First-principles data

compound & symmetry & case & theory & remark & result \\
\hline
AlN(10-10) slab with each top Al terminated by a single NH2 and each top N by a single H & - & surface N atom (bonded to 3 Al, and to Zn of the adsorbate; 1.8 Å below the adsorbate-free surface's top heavy atom) beside the adsorbed product of the step N-H* + ZnEt2 → N-ZnEt* + C2H6, coverage 1.08 per nm² & HSE06 ΔSCF on r²SCAN+rVV10 geometries & its lab check passed, but had no case like this; the product may have lower forms & BE(N 1s) relative to E_vac of the surface prior to adsorption (single-line experimental calibration) 400.78 eV; N 1s CLS relative to the substrate component -0.16 eV \\
ruthenium(0001) carrying a quarter monolayer of oxygen in hcp hollows, (2×2) & - & band of the antisymmetric N-C stretch of CH3 bonded to N (mixed with the rock of CH3 bonded to N; the lower in wavenumber of 2 such; 2 modes per cell) at the reacting site after the step Ti(NMe2)4 → Ti(NMe2)3* + NMe2*, 1.0 nm² cell & rev-vdW-DF2 & the product may have lower forms & avg. bond length (stretching bonds) 1.470 Å \\
gaseous Nb(O)Et3 & - & name: triethyloxoniobium & binary-encounter-Bethe (BEB) theory on Hartree-Fock orbitals with an ωB97M-V threshold & not checked against measurements & total electron ionization cross section at 10 eV 0.294 Å²; total electron ionization cross section at 12 eV 1.20 Å²; total electron ionization cross section at 15 eV 3.06 Å²; total electron ionization cross section at 20 eV 7.98 Å²; total electron ionization cross section at 30 eV 15.2 Å²; total electron ionization cross section at 50 eV 21.3 Å² \\
low-cristobalite SiO2 (101) facet terminated by single silanols at 4.9/nm² & - & Cl atom (bonded to In; accepting 2 H bonds from O) of intact adsorbed InMe2Cl, coverage 0.61 per nm² & PBEsol ΔSCF on r²SCAN+rVV10 geometries & not checked against measurements & core-level Cl 2p3/2 binding-energy shift (relative to Cl bonded to In in gaseous InMe2Cl) -0.21 eV \\
single Ir interstitial in bond-switching amorphous SiO2 of ordinary density & - & Fermi level at mid-gap & HSE06 on r²SCAN geometries & not checked against measurements; the glass is a bond-switching model & lowest-energy charge state 0.00 e \\
NbSi2 (niobium disilicide) & P6222 & vacancy-assisted manganese migration, on Nb's site, paired with a vacancy of Nb & RPBE on r²SCAN geometries & the same calculation in r2SCAN missed its lab check; an upper bound; a lower path may be missing & diffusion activation energy at constant vacancy concentration 4.36 eV \\
an extra Ga atom in amorphous Zn2SiO4 & - & mean over cells' lowest sites & PBEsol on r²SCAN geometries & not checked against measurements; a learned potential made the glass; a charge between them is left out, as it didn't stay on the guest & (3+/+) CTL above the VBM 1.48 eV \\
a-HfO2 between two TaN(001) contacts (4.8 extra O/nm²) & - & Ta atom (bonded to 1 O at 2.07 Å, 5 N at 2.16 to 2.33 Å and 1 Ta at 2.84 Å; bonded to the added O; 1.7 Å into the electrode from the electrode's outer plane) at interstitial O (3.2 Å into the electrode from the electrode's outer plane) in a stack & PBEsol ΔSCF on r²SCAN geometries & atoms' shifts narrowly missed their lab check; one small model of the interface; the stack has a lower, rebuilt form; includes a wider rearrangement of the stack & Ta 4f core-level shift (CLS) referenced to the same atom in the defect-free cell -0.61 eV; initial-state Ta 4f binding energy shift relative to the same atom in the defect-free structure -0.59 eV; screening part of the defect-induced Ta 4f core-level shift (same atom, with vs. without the defect) -0.02 eV \\